DFT results

Cu6Al in R-3m, (11-20) surface, 5.2 Å film by hybrid DFT (HSE06) => average DOS within approximately ±0.2 eV of the Fermi level 0.287 states/eV per atom
MgCdSTe in Pmm2, #25, Vac_{Cd}^{0} center, 32-atom simulation cell by vdW-DF2 => theoretical largest gap near EF 0.303 eV, theoretical HOMO-LUMO gap 0.303 eV
Ga2SnBi2 in I4/mmm, (101) surface, 7.5 Å film by HISS => theoretical band gap 0.00 eV
Pt4Ag, (101)-oriented slab, thickness ≈ 10 Å, indexed as {531} in the underlying cubic cell by DFT (PBEsol) => average DOS within approximately ±0.2 eV of the Fermi level 1.550 states/eV per atom
IrAgGe2 in Pmn21, #31, (100) slab, 3.7 Å thin film by DFT (PBEsol) => nearest-neighbor distance averaged over all atoms 2.524 angstrom, vertical distance between the film's topmost and bottommost nuclei 2.753 angstrom, smallest interatomic separation 2.523 angstrom
Ta5TiC5Si in Cm, #8, O_{C} center (site 4 of 5), O doping level: 20% by DFT (r2SCAN) => average DOS within approximately ±0.4 eV of the Fermi level 0.336 states/eV per atom
Ta3W3Mo in R3m, (11-20) surface, 9.0 Å film by MACE-MPA-0 (machine-learned potential) => E_surf 2.92 J m⁻²
Hf2PdAl3 in P63/mmc, #194, Al_{Hf}^{0} center, 36-atom simulation cell by DFT (r2SCAN) => average outward displacement of the defect's nearest neighbors 0.009 angstrom, largest displacement magnitude among host-lattice atoms 0.127 angstrom
Ga3Al3P5As in P2, #3 by DFT (r2SCAN) => unit-cell parameter a 5.502 angstrom, length of lattice vector b 5.497 angstrom, unit cell dimension c 8.698 angstrom
Pt5PbSi in P4/mmm, #123, Al_{Si} center, site fraction 1/4 by DFT (r2SCAN) => unit-cell parameter a 4.000 angstrom, unit cell dimension c 7.230 angstrom, doped-site bond distance d_avg, averaged over the 8 nearest neighbours 2.496 angstrom, ΔV_atom/V_atom 0.450 %
CaTi2Ga4 in I4/mmm, #139 by PET-OMat-S (machine-learned potential) => bulk modulus B0 76 GPa
Co2NiSi3, (11-20)-oriented slab, thickness ≈ 8 Å, indexed as {110} in the underlying cubic cell by DFT (LDA) => work function 5.07 eV
antipolar orthorhombic hafnium oxide, (010) slab, 10.0 Å thin film by GW (G₀W₀@PBEsol) => theoretical smallest direct gap 5.769 eV; vs experiment: bulk HfO2 (phase not stated): smallest direct gap 5.9 eV
SmCuSb2 in P4/nmm, #129 by DFT (r2SCAN) => average DOS within approximately ±0.2 eV of the Fermi level 1.168 states/eV per atom, spin polarisation near the Fermi level 74.64 %, largest local spin magnetic moment μ_spin 5.302 μB
Ti7PtC5 in R-3m, #166, middle dopant–dopant configuration by HSE03 (remark: doubtful: it includes the strain energy of another functional's geometry) => pair binding energy (negative = bound) -0.568 eV
CoPd2Ni4 in R3m, #160 by DFT (PBEsol) => formation enthalpy 0.09 eV/atom
BiGaO3 in Pcca, #54, Zn_{Bi} center, site fraction 1/8 by hybrid DFT (HSE06) => theoretical largest gap near EF 2.862 eV, theoretical HOMO-LUMO gap 0.169 eV, total magnetic moment per cell 1 μB, largest local spin magnetic moment μ_spin 0.188 μB
ScFe4Al8 in I4/mmm, Ru substituting for Fe, 1 in 8 by hybrid DFT (HSE06) => average DOS within approximately ±0.4 eV of the Fermi level 0.328 states/eV per atom, spin polarisation near the Fermi level -25.23 %, total magnetic moment per cell 15.83 μB, largest local spin magnetic moment μ_spin 2.570 μB
CoPd3Ni4 in I4/mmm, #139 by DFT (PBEsol) => elastic stiffness constant C13 178.9 GPa, elastic stiffness constant C33 283.3 GPa, elastic stiffness constant C44 125.5 GPa, largest local spin magnetic moment μ_spin 1.957 μB, Poisson's ratio (Voigt–Reuss–Hill average) 0.314, vL (polycrystal) 5.656 km/s
Hf3ZrC4 in P4/mmm, (110) surface, 6.9 Å film by DFT (PBEsol) => work function 3.95 eV
gadolinium scandate (GdScO3) in P21/m, #11, (001) slab, 12.0 Å thin film by DFT (r2SCAN) => ionisation energy 5.68 eV
La3W2N6 in I4/mmm, #139, (101) slab, 7.8 Å thin film by hybrid DFT (HSE06) (remark: doubtful: it includes the strain energy of another functional's geometry) => E_surf 1.27 J m⁻²
SrMgZn, (001)-oriented slab, ca. 8 Å thick, in the ordered crystal's own setting, outermost Sr sites occupied by Eu by hybrid DFT (HSE06) => average DOS within approximately ±0.2 eV of the Fermi level 0.662 states/eV per atom, spin polarisation near the Fermi level -11.99 %, largest local spin magnetic moment μ_spin 7.037 μB
Han purple (BaCuSi2O6) in I4/mmm, #139, H_{i}^{0} center, pure-element reservoirs, 40-atom supercell by DFT (PBEsol) => formation energy 1.73 eV
CaY3Ag4 in P4/mmm, neutral Ca vacancy, 32-atom cell by DFT (PBEsol) => average DOS within approximately ±0.4 eV of the Fermi level 0.764 states/eV per atom
HfWSi in Pnma, #62 by LAK => average DOS within approximately ±0.4 eV of the Fermi level 0.349 states/eV per atom
MgScGa in P-62m, #189 by MACE-MPA-0 (machine-learned potential) => volume 20.2 A^3/atom
CuFeI4 in C2, #5, Ru_{Fe} center, site fraction 1/6 by hybrid DFT (HSE06) (remark: doubtful: a missing or small moment may come from starting with too little spin, or none) => total magnetic moment per cell 4 μB
Y2PdAs2 in P63mc, #186, (11-20) slab, 8.5 Å thin film by hybrid DFT (HSE06) (remark: doubtful: this k-mesh is coarse for a metal) => ionisation energy 3.98 eV
Pd6Cu2Ge in C2/m by DFT (r2SCAN) => unit-cell parameter a 8.256 angstrom, length of lattice vector b 3.978 angstrom, unit cell dimension c 7.927 angstrom, volumetric mass density 10.92 g cm⁻³, nearest-neighbor distance averaged over all atoms 2.539 angstrom, β angle of the conventional unit cell 101.7 degrees
BaIrAlO6 in P312, #149, Ar_{i}^{0} center, pure-element reservoirs, 54-atom supercell by AM05 (remark: doubtful: it includes the strain energy of another functional's geometry) => formation energy 2.13 eV
Zn3In2Ge3N8 in Cmm2, #35, Vac_{N}^{0} center (next to 3 Ge and 1 In), pure-element reservoirs, 32-atom supercell by DFT (r2SCAN) => formation energy 2.07 eV